DFT results

ordered Ge0.5Si0.5S2 (I-4, no. 82) by G0W0 with the Bethe-Salpeter equation (from r2SCAN) (remark: estimated for the indirect exciton, with the direct one at 3.86 eV) -> calculated optical gap by G0W0 and the Bethe-Salpeter equation 3.64 eV